crystal  symmetry  case  theory  remark  result
Ba2LuTaO6  Fm-3m  W substituting for Ta, 1 in 4  DFT-PBEsol  doubtful  net magnetic moment of the simulation cell (spin only) 0.333 μ_B; largest single-site spin moment (m_max) 0.142 μ_B
SO3  P21/c  Sb substituting for S, 25% Sb  r2SCAN+D3(BJ)  -  net magnetic moment of the simulation cell (spin only) 1 μ_B; largest single-site spin moment (m_max) 0.790 μ_B
Zr2TiAl  Fm-3m  Ta substituting for Zr, 1 in 16  DFT-r2SCAN  doubtful  net magnetic moment of the simulation cell (spin only) 19.7 μ_B
CdScCsCl₆  P312  V_Cl (q = 0), cell size N_atoms = 27  DFT-HSE06  -  net magnetic moment of the simulation cell (spin only) 1 μ_B
Sn₆Mn₆Mg  P6/mmm  Si_Sn (site 1 of 3), 16.7% Si substitution  DFT-PBEsol  doubtful  net magnetic moment of the simulation cell (spin only) 12.62 μ_B
MgCa₃O₄  P4/mmm  N_O (next to 6 Ca), sublattice concentration 1/16  DFT-r2SCAN  -  net magnetic moment of the simulation cell (spin only) 0.999 μ_B; largest single-site spin moment (m_max) 0.541 μ_B
CuBC4N4  P-43m  Cd substituting for Cu, 1 in 4  r2SCAN+D3(BJ)-ATM  -  net magnetic moment of the simulation cell (spin only) 1 μ_B; largest single-site spin moment (m_max) 0.027 μ_B
BiMnCsCl₆  P312  V_Cl (q = 0), cell size N_atoms = 27  DFT-r2SCAN  doubtful  net magnetic moment of the simulation cell (spin only) 14 μ_B
hawleyite (cadmium sulfide)  -  Ni_Cd, sublattice concentration 1/16  OFR2  -  net magnetic moment of the simulation cell (spin only) 1.999 μ_B; largest single-site spin moment (m_max) 1.282 μ_B
ordered MgSn₀.₅Ge₀.₅N₂  Pmn2₁  Cu_Mg, sublattice concentration 1/8  DFT-r2SCAN  -  net magnetic moment of the simulation cell (spin only) 1 μ_B; largest single-site spin moment (m_max) 0.530 μ_B
Pb2SeO4F2  C2/c  N substituting for O (site 1 of 2), 1 in 16  DFT-PBEsol  -  net magnetic moment of the simulation cell (spin only) 1 μ_B; largest single-site spin moment (m_max) 0.586 μ_B
beta-aluminum titanate  Cmcm  Mn_Ti, sublattice concentration 1/6  DFT-r2SCAN  -  net magnetic moment of the simulation cell (spin only) 3 μ_B; largest single-site spin moment (m_max) 2.559 μ_B
Ge2Sb4S3Te5  Cm  Al substituting for Ge (site 2 of 2), 1 in 6  DFT (LDA)  doubtful  net magnetic moment of the simulation cell (spin only) 0.000 μ_B; largest single-site spin moment (m_max) 0.000 μ_B
layered perovskite distrontium ruthenate  -  Fe_Ru, sublattice concentration 1/5  DFT-HSE06  -  net magnetic moment of the simulation cell (spin only) 0.007 μ_B; largest single-site spin moment (m_max) 4.105 μ_B
Sr₇H₁₂Cl₂  P-6  Na_Sr (3-fold site), sublattice concentration 1/14  DFT-PBEsol  doubtful  net magnetic moment of the simulation cell (spin only) 0.402 μ_B; largest single-site spin moment (m_max) 0.006 μ_B
FeTi2O5  Cmcm  neutral O interstitial, 48-atom cell  DFT-PBEsol  -  net magnetic moment of the simulation cell (spin only) 26 μ_B; largest single-site spin moment (m_max) 3.567 μ_B
B-tantalum pentoxide  -  Mo_Ta, 25% Mo substitution  DFT-PBEsol  -  net magnetic moment of the simulation cell (spin only) 1 μ_B; largest single-site spin moment (m_max) 0.685 μ_B
Sn₄Ni₂Co  R-3m  Mn_Ni, sublattice concentration 1/8  DFT-PBEsol  doubtful  net magnetic moment of the simulation cell (spin only) 2.497 μ_B
Pb₇S₂Se₂Te₃  C2/m  Liᵢ (q = 0), cell size N_atoms = 42  SCAN  doubtful  net magnetic moment of the simulation cell (spin only) 0.375 μ_B; largest single-site spin moment (m_max) 0.035 μ_B
double perovskite strontium aluminum niobate  -  Ir_Nb, sublattice concentration 1/4  vdW-DF  -  net magnetic moment of the simulation cell (spin only) 2 μ_B; largest single-site spin moment (m_max) 1.000 μ_B
stannite copper zinc germanium selenide  -  Mn_Ge, sublattice concentration 1/4  r2SCAN+rVV10  doubtful: the moment doesn't fit the electron count, so bands are partly filled on this k-mesh  net magnetic moment of the simulation cell (spin only) 3.148 μ_B; largest single-site spin moment (m_max) 4.064 μ_B
AlBaBO₃F₂  P-62c  P_O, sublattice concentration 1/18  DFT-r2SCAN  -  net magnetic moment of the simulation cell (spin only) 1 μ_B; largest single-site spin moment (m_max) 0.279 μ_B
SrBa₂Cl₆  Immm  Sc_Sr, sublattice concentration 1/4  DFT-r2SCAN  -  net magnetic moment of the simulation cell (spin only) 1 μ_B; largest single-site spin moment (m_max) 0.800 μ_B
ordered Cd₀.₂Zn₀.₈O  I-4m2  Cu_Cd, sublattice concentration 1/5  DFT-PBEsol  -  net magnetic moment of the simulation cell (spin only) 1.074 μ_B; largest single-site spin moment (m_max) 0.560 μ_B
LaFBrI  R3m  Te substituting for I, 1 in 7  PBEsol+SOC  -  net magnetic moment of the simulation cell (spin only) 0.978 μ_B; largest single-site spin moment (m_max) 0.343 μ_B; largest single-atom μ_orb (magnitude) 0.289 μ_B
calcium selenate (CaSeO₄)  Cmce  F_O (site 1 of 3), sublattice concentration 1/16  DFT-r2SCAN  -  net magnetic moment of the simulation cell (spin only) 1 μ_B; largest single-site spin moment (m_max) 0.195 μ_B
MnPdO4  P-1  Cr substituting for Mn, 1 in 6  DFT-PBEsol  -  net magnetic moment of the simulation cell (spin only) 1.08 μ_B; largest single-site spin moment (m_max) 2.263 μ_B
Ba2RuH6  Fm-3m  neutral Ru vacancy, 36-atom cell  LAK  -  net magnetic moment of the simulation cell (spin only) 2 μ_B; largest single-site spin moment (m_max) 0.598 μ_B
AuLi₇N₂  Cmmm  V_Li (q = 0) (12-fold site), cell size N_atoms = 40  PBEsol+SOC  -  net magnetic moment of the simulation cell (spin only) 0.999 μ_B; largest single-site spin moment (m_max) 0.312 μ_B; largest single-atom μ_orb (magnitude) 0.002 μ_B
ordered Li₂S₀.₅Se₀.₅  P4/mmm  N_S, sublattice concentration 1/4  MS-PBEl  -  net magnetic moment of the simulation cell (spin only) 1 μ_B; largest single-site spin moment (m_max) 0.546 μ_B
CdCuCsSe₂  Cmme  I_Se, sublattice concentration 1/12  DFT-r2SCAN  doubtful: the moment doesn't fit the electron count, so bands are partly filled on this k-mesh  net magnetic moment of the simulation cell (spin only) 0.835 μ_B; largest single-site spin moment (m_max) 0.103 μ_B
ilmenite-type zinc metastannate  R-3  Sc_Sn, 25% Sc substitution  DFT-PBEsol  -  net magnetic moment of the simulation cell (spin only) 1 μ_B; largest single-site spin moment (m_max) 0.097 μ_B